First-principles data

The recoil ejection of HfCl from the surface of rearranged form of bare monoclinic HfO2(001), then modified (added HCl: 5.7 per nm²) (single trajectory, 15.44 eV kick to the whole HfCl group along the outward normal (5 Hf-O and 1 Hf-Cl surface bonds, Hf 2.21 Å below the topmost atom), 1.06 nm² cell at 0 K, fragment taken as the kicked atoms with the ligands they carried, less any lost on the way) was studied in r2SCAN molecular dynamics (remark: may be off, as the trajectory didn't conserve energy well), where its magnetization inside the outgoing fragment's atomic spheres at 162.95 fs equals 0.00 Bohr magnetons, its magnetization inside the outgoing fragment's atomic spheres at 220.01 fs equals 0.00 Bohr magnetons, its magnetization inside the outgoing fragment's atomic spheres at 279.72 fs equals 0.00 Bohr magnetons and its magnetization inside the outgoing fragment's atomic spheres at 339.57 fs equals 0.00 Bohr magnetons. The (C$_{Si}$–Sb$_{Si}$) defect complex in c-silicon (total magnetization (μB): 0 for q = +1, 1 for q = 0) was studied in HISS + one-dimensional multiphonon theory with HSE06 coupling (remark: the pair isn't bound at some charges; the carrier changes its orbital on the way; from an extrapolated curve; near or past the s-wave limit, so it only shows fast capture; such values missed their lab check badly, and real capture can be far faster), where its direct non-radiative multiphonon capture cross-section for electrons at room temperature, defect initially in charge state +1 equals 2.9e-13 cm². Within RPBE//rev-vdW-DF2, Rh(C$_2$H$_4$)$_2$(acac) adsorbed on the (111) facet of rhodium precovered with 10.2 H per square nanometre (1.57 nm² cell, acac: acetylacetonate) (remark: the same calculation in rev-vdW-DF2 missed its lab check on clean surfaces) is found to have an adsorption energy (negative values indicate binding) of 0.84 eV. Within r²SCAN, a Ga atom (bonded to 5 O; 2.52 Å from the defect) at interstitial H (charge -1; as a hydroxyl; nearest metals Ga at 2.5 Å, Ga at 2.5 Å, Ga at 2.8 Å, In at 2.8 Å and In at 3.0 Å) in a-In–Ga–Zn–O with cation ratio In:Ga:Zn = 1:2:1 (remark: such values missed their lab check; a learned potential made the glass; it may ionize in a larger cell; metals trap two of the electrons, and in HSE06 such forms are almost never as stable as charge +1; includes a lasting rearrangement of the glass) is found to have a ⁷¹Ga quadrupole coupling constant (C_Q) of 23.4 MHz and an asymmetry parameter η of the electric field gradient tensor of 0.09. the aqueous protolytic equilibrium [Ce(C$_6$H$_6$O$_7$)(H$_2$O)$_5$]²⁺ ⇄ [Ce(C$_6$H$_5$O$_7$)(H$_2$O)$_5$]⁺ + H⁺ (ligand, in any protonation state: citrate) was studied in r2SCAN-D4/SMD//B3LYP-D4 with no outer waters and a literature proton hydration energy (remark: the same calculation in ωB97M-V/SMD missed its lab check; the method's mean absolute error on like measurements is 4.0 log units), where its pKa value at 25 °C equals -1.2. An O vacancy with added 2 F (charge 0; 0.7 Å into the orthorhombic Hf0.5Zr0.5O2 from the interface; nearest its centre are F at 0.9 Å, F at 1.4 Å and Zr at 1.8 Å) in a stack of o-Hf$_{0.5}$Zr$_{0.5}$O$_2$(100) on a-SiO$_2$ was studied in PBEsol on HSE06 geometries (remark: atoms' shifts narrowly missed their lab check; one small model of the interface; the alloy is an ordered stand-in), where its initial-state Zr 3d binding energy shift due to the defect, for a single atom 1.8 Å from the defect centre equals 0.44 eV, its initial-state Hf 4f binding energy shift due to the defect, for a single atom 1.9 Å from the defect centre equals 0.61 eV, its initial-state O 1s BE shift due to the defect for the atom with the lower of 2 distinct values 2.5 Å from its center equals 0.01 eV, its defect-induced O 1s BE shift without final-state effects (one atom 2.5 Å from the defect center, higher signed value of the 2 site types there) equals 0.35 eV, its initial-state O 1s binding energy shift due to the defect, for a single atom 2.8 Å from the defect centre equals 0.02 eV and its initial-state O 1s BE shift due to the defect for the atom with the lower of 2 distinct values 2.9 Å from its center equals -0.23 eV. Within r2SCAN+rVV10, the band of the bend of OH bonded to Si (mixed with the Si-O stretch of OH bonded to Si; motion of the slab's own bonds; 6 modes per cell) at the reacting site after the step O-SiMe3* + WF6 → O-WF5* + SiMe3F (earlier: SiMe3(NMe2) binds at O-H and loses NMe2 as HNMe2) on hydroxylated α-cristobalite SiO$_2$(101) (single silanols, 4.9 OH/nm²) (computational cell 1.6 nm² in area) (remark: the product may have lower forms) is found to have a contribution of the assigned motion to the band of 60 %. an intermediate of the gas-phase silylation Rh(hfac)(CO)2 + SiHCl3 → Rh(SiCl3)(CO)2 + Hhfac (singlet, whose only reacting bonds are the old Rh-O and the new Rh-Si; Hhfac: hexafluoroacetylacetone (enol), hfac: hexafluoroacetylacetonate) was studied in ωB97X-D3(BJ), where its S$_{rel}$ (298 K, 1 bar, separated reactants as zero) equals -158.4 J/(mol K), its additional inter-reactant Rh–H bond distance equals 1.55 angstrom, its MBO(Rh–H) for the additional bond between reactants 1 and 2 equals 0.88 and its Hirshfeld charge of the first reactant fragment equals 0.17 e. A Zn atom (bonded to 4 O; 3.79 Å from the defect) at interstitial H (charge +1; as a hydroxyl; nearest metals Ga at 2.4 Å, Zn at 2.4 Å, Ga at 2.7 Å, Ga at 2.7 Å and Zn at 2.9 Å) in a-Ga-Zn-O (cation ratio Ga:Zn = 1:1) was studied in r²SCAN (remark: not checked against measurements; a learned potential made the glass; includes a lasting rearrangement of the glass; without the cell's charged background, about 0.2 eV higher per unit of positive charge; with the core hole its sign may differ), where its Zn 1s BE shift (initial state only) vs. mean Zn BE of the defect-free film equals 0.42 eV and its Zn 1s binding energy shift in the initial-state approximation, relative to the same atom without the defect equals 0.01 eV. Within r²SCAN, Pb$_{Zn}$ in sphalerite (zinc sulfide) (most stable configuration of each charge state) (remark: not checked against measurements) is found to have a relaxation volume at charge +1, Fermi level at the top of the valence band of 22.9 Å3, a ΔV$_{rel}$ (q = +1, E$_F$ = E$_C$) of 32.2 Å3, a strain derivative of the defect formation energy, dE_f/dε, for biaxial tension in the (001) plane, q = +1, E$_F$ at the VBM of -90 meV/% and a rate of change of formation energy with axial tensile strain, stress applied along [110] only, charge +1, electron chemical potential at the valence band maximum of -46 meV/%. Within r2SCAN on HSE06 geometries, the (C$_{N}$–V$_{N}$) defect complex in c-boron nitride (charge -1, spin 1/2, about Cs symmetry, nucleus: C with 4 B at 1.56 to 1.59 Å, part of the defect, 3.86 Å from the atom with the most spin) is found to have a local spin population from Voronoi analysis of -0.002 electrons. Within TASK on r2SCAN geometries, Hg-doped InAs (F-43m, 5.6×10²⁰ cm⁻³, 3.12% of In sites substituted) (periodically arranged neutral impurities, cell dimensions from r2SCAN+rVV10 for the undoped crystal, no spin-orbit interaction) (remark: the same calculation in HSE06 missed its lab check) is found to have a calculated doped-minus-undoped band gap difference using the host-like band edges of -0.081 eV. An O atom (neighbours In at 2.04 Å (which has 5 O), In at 2.05 Å (6 O), In at 2.16 Å (5 O)) in a-In-Ga-O (cation ratio In:Ga = 1:1) (defect-free quenched configuration #6, spectral broadening 1 eV, measured ZnO peak used as the energy calibration standard) was studied in r2SCAN with a full core hole (remark: such values missed their lab check; a learned potential made the glass), where its X-ray absorption onset E$_{onset}$ at the O K edge (0.25 Mb criterion) equals 531.36 eV, its intensity-weighted mean energy of the O K-edge absorption (528–548 eV) equals 538.65 eV, its energy position of peak 1 of 5 in the O K-edge X-ray absorption near-edge structure equals 532.9 eV, its O K-edge NEXAFS peak energy (2nd peak out of 5) equals 535.1 eV, its energy of the 3rd of 5 absorption maxima at the oxygen K edge equals 537.0 eV and its O K-edge NEXAFS peak position (4th of 5) equals 540.4 eV. Within r²SCAN, Mn segregant at the N-terminated Mo(110)/TiN(111) coincidence interface (one solute per 0.98 nm² of interface, lattice-matched at 14:13 surface cells with a 0.8° twist, mismatch strain of 0.2% and -2.7% taken up by TiN) (remark: this method missed its lab check; an idealized interface, with no sites tried inside the TiN; the fracture surfaces are metastable) is found to have a Rice-Wang embrittlement energy per solute atom, signed negative for embrittlers and positive for cohesion enhancers, solute ending up on the Mo fracture surface of -0.64 eV and a solute-induced change in work of separation, with the solute on the Mo side after fracture of -0.10 J m⁻². gaseous GaMe(OMe) (name: methoxo(methyl)gallium) was studied in binary-encounter-Bethe (BEB) theory on G0W0 levels//ωB97X-D3(BJ) (remark: not checked against measurements), where its energy of the electron-impact ionisation cross-section maximum equals 77 eV. an O vacancy with added H near the interface of amorphous Al2O3 on amorphous SiO2 (2.1 Å into the amorphous Al2O3 from interface 1) was studied in TASK (remark: one site in one model; a metastable level in HSE06; the passivant doesn't stay bonded at the defect; an unsure charge correction; its depth differs with its charge; the same calculation in HSE06 missed its lab check), where its thermodynamic transition level ε(+3/+2) relative to the valence band maximum of amorphous Al$_2$O$_3$ equals 3.30 eV. The recoil ejection of TiO from the surface of initially bare TiN(100), then modified (N replaced by O: 2.8 per nm²) (kick along the outward normal to the group TiO as a whole with ligands that it shared with its neighbours, which has 3 Ti-N, 1 Ti-O and 4 O-Ti bonds to the surface and whose Ti lies 0.22 Å below the highest atom, 0.71 nm² cell at 0 K, one trajectory after a recoil of 11.07 eV) was studied in r2SCAN molecular dynamics, where its kinetic energy of the TiO centre-of-mass motion normal to the surface after 103.59 fs equals 1.32 eV and its kinetic energy of the TiO centre-of-mass motion normal to the surface after 128.36 fs equals 1.10 eV. the TaN/o-Hf$_{0.5}$Zr$_{0.5}$O$_2$/TaN stack in short circuit ((001)-oriented Pca2_1 film, Ta-terminated (111) electrodes) (ordered-alloy film of 8 cation layers, rocksalt TaN strained to the film lattice, monodomain with sharp interfaces, P relative to cubic fluorite, 1/2 O added per outermost cation at the top interface, P directed away from the top electrode) was studied in PBEsol on r2SCAN+rVV10 geometries (remark: not checked against measurements; an electrode reconstructed; an electrode reconstructed in the reference capacitor; includes any change in the interface's reconstruction), where its oxidation energy of the stoichiometric interface (relative to O$_2$ at 0 K, uncorrected) equals -5.08 eV per O added. Within r2SCAN+rVV10//rev-vdW-DF2, MoH2(EtCp)2 adsorbed on Mo(110) precovered with 9.1 CO per nm² (slab area 1.75 × 10⁻¹⁴ cm² per cell) (remark: the same calculation in rev-vdW-DF2 missed its lab check on clean surfaces; an adsorbate's ring lies on the surface, and has nearly left its metal; an adsorbed state may be short-lived; it may split as it lands) is found to have an adsorption energy difference from the bare surface (positive if weaker) of 1.51 eV. Within r2SCAN with semicore states, an In atom (bonded to 5 O at 2.07 to 2.23 Å) in amorphous In-Ga-Zn oxide (In:Ga:Zn = 5:1:6) (defect-free, quenched sample 6) (remark: such values missed their lab check, which had only other elements; a learned potential made the glass; the sign means little, as η is near 1) is found to have a ¹¹⁵In nuclear quadrupole coupling constant (C_Q) of 318 MHz. a Si vacancy with added 3 H near the interface of SiO2 on 4H-SiC(11-20) (2.3 Å into the 4H-SiC from interface 1) was studied in HSE (remark: one site in one model; one charge is only metastable; this method missed its lab check), where its thermodynamic transition level ε(+1/0) relative to the 4H-SiC valence band maximum equals -0.23 eV. The band of the symmetric N-C stretch of CH2 bonded to C and N (mixed with the N-Si stretch of SiH2 bonded to N and O; rock of CH3 bonded to C; the lower in wavenumber of 2 such; one mode per cell) at the reacting site before the step O-SiH2(NEt2)* + H2O → O-SiH2(OH)* + HNEt2 (earlier: SiH2(NEt2)2 binds at O-H and loses NEt2 as HNEt2) on amorphous InGaZnO$_4$ surface with 6.9 OH groups per nm² (computational cell 1.2 nm² in area) was studied in r2SCAN+rVV10 (remark: not checked against measurements; one small patch, and a learned potential made the glass), where its IR band intensity per simulation cell (electric field along the surface normal) equals 0.4 km/mol. An N atom (in a molecule with no bond to the surface; bonded to 2 C and Si; accepting an H bond from O; one of 3 alike) of intact adsorbed SiH(NMe2)3 on surface-hydroxylated (0001) α-Al$_2$O$_3$ (areal density of bridging OH = 15.3 nm⁻²) (0.73 nm⁻² coverage) was studied in r2SCAN ΔSCF on r2SCAN+rVV10 geometries (remark: its lab check passed, but had no case like this), where its BE(N 1s) relative to E$_{vac}$ of the surface prior to adsorption (single-line experimental calibration) equals 402.78 eV. Within rev-vdW-DF2, the reaction AlCl3* → AlCl2* + Cl* on Al-terminated RuAl(100) precovered with 1.9 dmbd per nm² (1.61 nm² cell, dmbd: 2,3-dimethylbutadiene) (remark: this method missed its lab check on clean surfaces' barriers; the saddle has no imaginary mode on a rigid slab; the layer rearranges into a higher form than its reference, and a lower one may exist; the clean surface's cell may differ in width; the clean surface's value is doubtful) is found to have a TS energy shift, covered minus clean surface, gas-referenced of 0.53 eV. SiH2I adsorbed on Si-terminated NiSi2(111) precovered with 1.7 PF3 per nm² (1.15 nm² cell) was studied in RPBE//rev-vdW-DF2 (remark: the same calculation in rev-vdW-DF2 missed its lab check on clean surfaces; an adsorbed state may be short-lived), where its E$_{form}$ (ref. SiH$_4$(g), HI(g), H$_2$(g)) equals -1.03 eV and its adsorption energy difference from the bare surface (positive if weaker) equals -0.11 eV. Within r2SCAN-D4/SMD//B3LYP-D4 with no outer waters and a literature proton hydration energy, the aqueous conversion of Bi(C$_2$H$_5$O$_7$P$_2$)(H$_2$O)$_4$ and H$_2$O into the Bi(C$_2$H$_5$O$_7$P$_2$)(OH)(H$_2$O)$_4$⁻ anion and H⁺ (ligand, in any protonation state: 1-hydroxyethane-1,1-diphosphonate) (remark: the same calculation in ωB97M-V/SMD missed its lab check; the method's mean absolute error on like measurements is 4.0 log units) is found to have a pKa value at 25 °C of 4.9. The reaction Si-N + CH3OH → Si-OCH3 + H-N of one molecule with one Si-N bond in a-Si$_2$N$_2$O (initial (molecule-adjacent, unreacted) state, representative 1.69 Å Si–N bond, Si with 1 O and 3 N, departing N with 3 Si at 90° and 156° to the bond) was studied in r2SCAN+rVV10 (remark: a learned potential made the glass; other bonds change too), where its partial charge of the attacked silicon from Bader analysis equals 3.15 e, its Bader charge on the leaving N atom equals -2.32 e, its Bader charge on the O atom of the molecule equals -1.34 e and its net atomic charge of the transferred H from Bader analysis equals 0.66 e. Er on W's site in WO3 (P21/c) (in the growth that favours it most, with chemical potentials relative to the elements of -8.67 eV for Er and -5.96 eV for W) was studied in r2SCAN with HSE06 band edges (remark: the guest's 4f shell is frozen; not checked against measurements), where its formation energy in the +1 charge state with the Fermi level at the valence band maximum equals 4.42 eV, its formation energy in the 0 charge state with the Fermi level at the valence band maximum equals 5.40 eV, its formation energy in the -3 charge state with the Fermi level at the valence band maximum equals 9.62 eV and its E$_{form}$ (E$_F$ at midgap) equals 4.97 eV. the aqueous cleavage of the Si-O bond of Si(CH=CH2)(CH3)2-OSiH3 (a cluster model of a silylated oxide or low-k film) by OH⁻ (3 added explicit waters, c(etchant) = 1 mol/L, along the associative path) was studied in r2SCAN-D4/SMD//B3LYP-D4 (remark: this method missed its lab check), where its Gibbs energy of activation at 25 °C taken as the largest increase from the reactants or any preceding minimum equals 62.1 kJ/mol and its log₁₀(k$_{TST}$/s⁻¹) per bond (25 °C, [etchant] = 1 M) equals 1.9. cation-codoped polar orthorhombic HfO$_2$ containing Sc (3.12% of cation sites) and P (3.12% of cation sites) (relaxed lattice parameters and positions (zero stress), one Hf$_{30}$ScPO$_{64}$ SQS, no configurational averaging) was studied in GGA-PBEsol (remark: not checked against measurements), where its a-axis lattice parameter equals 5.235 angstrom, its cell length b equals 5.017 angstrom and its unit-cell parameter c equals 5.049 angstrom. The reaction Si-O + HBr → Si-Br + H-O of one molecule with one Si-O bond in a-MgSiO$_3$ (reaction at Si in 4-fold O coordination, cleaving a representative 1.61 Å bond to O that is linked to 1 Si and 2 Mg at 112° and 125° to the cleaved bond) was studied in rev-vdW-DF2 on r2SCAN+rVV10 geometries (remark: the same calculation in r2SCAN+rVV10 missed its lab check on reaction energies; a learned potential made the glass; other bonds change too; the search is unsure in glasses with a metal; the molecule splits at another bond first; counted from a lower form of the glass), where its E(product) − E(empty glass) − E(free molecule) equals 1.43 eV. Y$_{Ge}$ in alpha-quartz germanium dioxide (charge +1, spin 1, about C1 symmetry, nucleus: O with 1 Ge at 1.81 Å and 1 Y at 2.44 Å, 2.91 Å from the atom with the most spin) was studied in r2SCAN on HSE06 geometries (remark: a lower, rearranged state exists; the ground state is unsure), where its ¹⁷O quadrupolar coupling constant C$_Q$ equals -12.6 MHz and its local spin population from Voronoi analysis equals 0.843 electrons.